First-principles data

We ran WC on BaCaAl₄O₈ (barium calcium aluminum oxide) (Pm) (remark: doubtful: it includes the strain energy of another functional's geometry) and found that its energy of mixing from CaAl2O4 and BaAl2O4 in the P21/m structure is 36.09 meV/atom.